Ag2 Pd3 Pt1 S6 (#164), 16 GPa / HSE06 / lowest zone-center optical phonon frequency (negative if imaginary): 77.37 cm-1